Simulation summary

With DFT (r2SCAN), we obtain for NdPt5 intermetallic (P6/mmm) a percentage lattice strain Δa/a at 1% volume dilatation of 0.36 and a percent c-axis strain at 1% volumetric strain of 0.27. Calculations on Cr2O5P (C2/c) with r²SCAN+U (remark: without LO-TO splitting) yield a maximum zone-center phonon frequency (no LO-TO splitting) of 1104 1/cm. With DFT (r2SCAN), we obtain for the indium aluminum phosphide InAlP2 (I-42d) a position of the strongest infrared absorption band of 422 1/cm, an integrated molar absorption coefficient of the strongest IR band of 660 km/mol, a combined IR intensity of all vibrational modes of 1820 km/mol and a highest infrared-active longitudinal optical mode frequency of 471 1/cm. With DFT (r2SCAN), we obtain for AgF (Pm-3m) a wavenumber shift per unit pressure of the highest-lying mode of 7.1 cm-1/GPa, a mode Grüneisen parameter of the highest-frequency phonon of 4.40, a minimum mode Grüneisen parameter for frequencies at or above 50 cm-1 of 4.4 and a bulk modulus (K) of 94 GPa. Experiment gives it a bulk modulus of 110 GPa (8-coordinate, high-pressure phase). Calculations on the strontium nickel oxide SrNiO3 (P63mc) with r²SCAN+U (remark: without LO-TO splitting) yield a maximum zone-center phonon frequency (no LO-TO splitting) of 678 1/cm. Calculations on BaSr2Bi2 intermetallic (P-3m1) with r²SCAN+rVV10 yield an upper limit of the phonon spectrum of 138 1/cm, a maximum longitudinal phonon frequency at the Gamma point of 135 1/cm, a ⟨ω_ph⟩ of 80 1/cm, a Θ_D from the first moment of the phonon DOS of 153 K, a largest phonon band gap of 0 1/cm and a zero-point energy of 14.8 meV atom⁻¹. Calculations on MAX-phase CGeTi2 with DFT (r2SCAN) yield a per-axis rms displacement of Ti atoms from equilibrium at 0 K of 0.037 Å, a per-axis rms displacement of Ge atoms from equilibrium at 0 K of 0.044 Å and a per-axis rms displacement of C atoms from equilibrium at 0 K of 0.051 Å. Calculations on AlNNd2O3 (I4mm) (at T = 300 K) with DFT (r2SCAN) yield a cutoff frequency for 50% of the phonon heat transport in 100 nm grains of 119 1/cm and a cutoff frequency for 90% of the phonon heat transport in 100 nm grains of 461 1/cm. Calculations on CuGaGeS4 (I-4) with DFT (r2SCAN) yield a calculated energy gap of 1.92 eV. With r²SCAN+rVV10 and r²SCAN, we obtain for H4Mg3O9Si2 (P31m) a maximum longitudinal piezoelectric stress coefficient of 0.53 C m⁻², a highest longitudinal piezoelectric charge constant d of 5.7 pC/N, a max. piezo charge constant d (shear mode) of 4.9 pC/N, a magnitude of the hydrostatic piezoelectric coefficient d_h of 6.4 pC/N, a highest longitudinal piezoelectric coefficient g of 146 mV m/N and a (k_t²)_max of 8.0 %. With r²SCAN+rVV10, we obtain for C4H9CuNO3 (P21/c) a mean onsite force constant of the nitrogen atoms of 788 N/m, a mean onsite force constant of the hydrogen atoms of 231 N/m, a mean onsite force constant of the copper atoms of 230 N/m, a mean onsite force constant of the carbon atoms of 825 N/m and a mean onsite force constant of the oxygen atoms of 387 N/m. With hybrid DFT (HSE06), we obtain for O 1s core-level photoemission in calcium tin oxide CaSnO3 (Pnma) a binding energy relative to the valence band maximum of 526.19 eV. Calculations on MoMn2P12 (C2/c) (at 600 K) with DFT (r2SCAN) yield a frequency at which the normalised accumulated lattice thermal conductivity reaches 50% of 116 1/cm and a frequency at which the normalised accumulated lattice thermal conductivity reaches 90% of 211 1/cm. Calculations on the copper nickel fluoride Cu3NiF6 (P-1) with r²SCAN+U yield a vibrational free energy F_vib at T = 50 K of 44 meV atom⁻¹, a vibrational free energy F_vib at T = 100 K of 40 meV atom⁻¹, a vibrational free energy F_vib at T = 200 K of 24 meV atom⁻¹, a vibrational free energy F_vib at T = 298 K of -2 meV atom⁻¹, a vibrational free energy F_vib at T = 600 K of -121 meV atom⁻¹ and a vibrational free energy F_vib at T = 1000 K of -337 meV atom⁻¹. With DFT (r2SCAN), we obtain for La2Pd2In intermetallic (P4/mbm) a T_c (μ* = 0.10) of 2.1 K and a T_c (μ* = 0.16) of 0.88 K. With r²SCAN + spin-orbit coupling, we obtain for electrons in the conduction band of wolframite-type GaO4Ta (P2/c) a maximum PF/τ at 300 K of 16 ×10¹⁰ W/(m K² s), a maximum PF/τ at 600 K of 40 ×10¹⁰ W/(m K² s) and a maximum PF/τ at 900 K of 58 ×10¹⁰ W/(m K² s). Calculations on YCoGe2 (Cmcm) with DFT (r2SCAN) yield a thermal pressure coefficient along the a axis at 300 K of 3.3 MPa/K, a b-axis thermal pressure coefficient at 300 K of 3.2 MPa/K and a temperature derivative of thermal pressure in the c direction at 300 K of 4.0 MPa/K. Calculations on electrons in the conduction band of iridium sulfide Ir2S3 (Pbcn) with r²SCAN + spin-orbit coupling (remark: The undoped crystal's own electrons and holes change the coefficient by 10 μV/K or more up to 10¹⁹ per cm³ at 900 K, and the second set's often at heavier doping and lower temperature too. Those values hang on the gap, and on giving electrons and holes the same relaxation time. r2SCAN usually makes a gap too narrow. HSE06 gives these bands a gap of 1.70 eV) yield a maximum PF/τ at 300 K of 27 ×10¹⁰ W/(m K² s), a maximum PF/τ at 600 K of 47 ×10¹⁰ W/(m K² s) and a maximum PF/τ at 900 K of 55 ×10¹⁰ W/(m K² s). With DFT (r2SCAN), we obtain for Ag4O4STe (P213) a per-axis rms displacement of Ag atoms from equilibrium at 298 K of 0.154 Å, a per-axis rms displacement of Te atoms from equilibrium at 298 K of 0.123 Å, a per-axis rms displacement of S atoms from equilibrium at 298 K of 0.113 Å and a per-axis rms displacement of O atoms from equilibrium at 298 K of 0.152 Å. Calculations on electrons in the conduction band of gold indium telluride AuInTe2 (I-42m) with HSE06 + spin-orbit coupling yield a Seebeck coefficient (1e+18 cm⁻³ doping, 600 K) of -463 μV/K, a Seebeck coefficient (1e+19 cm⁻³ doping, 600 K) of -276 μV/K, a Seebeck coefficient (1e+20 cm⁻³ doping, 600 K) of -146 μV/K and a Seebeck coefficient (1e+21 cm⁻³ doping, 600 K) of -51 μV/K. With HSE06 + spin-orbit coupling, we obtain for hole carriers in platinum tin sulfide PtSnS4 (P2/m) a Seebeck coefficient (1e+18 cm⁻³ doping, 900 K) of 690 μV/K, a Seebeck coefficient (1e+19 cm⁻³ doping, 900 K) of 492 μV/K, a Seebeck coefficient (1e+20 cm⁻³ doping, 900 K) of 297 μV/K and a Seebeck coefficient (1e+21 cm⁻³ doping, 900 K) of 132 μV/K. Calculations on Ba2O8Si3 (P21) with DFT (r2SCAN) yield a powder SHG coefficient of 0.07 pm/V, a d_max for E(2ω) ∥ E(ω) of 0.14 pm/V and a nonlinear optical Miller delta δ_M of 0.014 pm/V. Calculations on CaO6SiTe (P312) (at T = 300 K) with DFT (r2SCAN) yield a frequency at which the normalised accumulated lattice thermal conductivity reaches 50% of 101 1/cm and a frequency at which the normalised accumulated lattice thermal conductivity reaches 90% of 186 1/cm. Calculations on the strontium yttrium uranium phosphide Sr3Y2UP6 (C2/m) (at T = 300 K) with r²SCAN+rVV10 yield a cubic-to-harmonic force ratio in percent at classical thermal displacements of 16, a 100 × τ_4ph⁻¹/τ_total⁻¹ for heat-carrying modes of 4 and a coherence contribution to lattice thermal conductivity in percent of 2.